First-principles data

Q: What does DFT-r2SCAN give for ordered In0.75Al0.25P0.5Sb0.5 in Amm2 (remark: doubtful)?
A: The orientationally averaged effective hole mass (harmonic average) is 0.130 m_e.

Q: What does DFT-PBEsol give for Pb2Cd2SSe3 in R3m?
A: The orientationally averaged effective hole mass (harmonic average) is 0.619 m_e.

Task: estimate the r2SCAN+rVV10 result for ordered K1.75Na0.25O in Imm2 (remark: doubtful).
Answer: orientationally averaged effective hole mass (harmonic average) 4.791 m_e

Task: estimate the DFT-r2SCAN result for HLa2LiO3 in Immm (under +1.5% shear between [100] and [010]).
Answer: orientationally averaged effective hole mass (harmonic average) 0.975 m_e, energy difference ΔE with respect to the unstrained lattice 0.562 meV atom⁻¹ and τ 0.947 GPa

Task: estimate the HLE16 result for BrNiSe in C2/m (keeping the PdSeBr lattice) (remark: doubtful: the gap is so narrow that the bands may be inverted).
Answer: orientationally averaged effective hole mass (harmonic average) 2.475 m_e

Task: estimate the TASK result for C2H8N2 in P21/c (remark: doubtful).
Answer: orientationally averaged effective hole mass (harmonic average) 1.571 m_e

Task: estimate the DFT-r2SCAN result for Al2AsBP2 in P3m1.
Answer: orientationally averaged effective hole mass (harmonic average) 0.325 m_e, Hill shear modulus 60.58 GPa, E_VRH 150.5 GPa, C11 177.6 GPa and C12 52.82 GPa

Task: estimate the r2SCAN+D4 result for C8H18As2O4 in C2/m (1 GPa) (remark: doubtful).
Answer: orientationally averaged effective hole mass (harmonic average) 3.550 m_e

Task: estimate the GLLB-SC result for O3SnSr in Imma (uniaxially strained by +3.6% along [010], zero transverse strain) (remark: doubtful).
Answer: orientationally averaged effective hole mass (harmonic average) 1.991 m_e

Task: estimate the HSE06+D3(BJ) result for C4H6 in C2/m (remark: doubtful).
Answer: orientationally averaged effective hole mass (harmonic average) 1.283 m_e

Task: estimate the DFT-r2SCAN result for wurtzite TeZn (under uniaxial strain of +1% in the [11-20] direction).
Answer: orientationally averaged effective hole mass (harmonic average) 0.298 m_e, energy difference ΔE with respect to the unstrained lattice 0.565 meV atom⁻¹ and σ (uniaxial, tension positive) 0.670 GPa
Measurements on unstrained TeZn (phase not stated) find a hole mass of 0.6 m_e (300 K, zincblende and wurtzite not distinguished).

Q: What does DFT-r2SCAN give for ordered Cd0.6Mg0.4Se0.8Te0.2 in R3m?
A: The orientationally averaged effective hole mass (harmonic average) is 0.359 m_e, the Hill shear modulus is 15.62 GPa, the E_VRH is 42.23 GPa, the C11 is 73.39 GPa and the C12 is 36.82 GPa.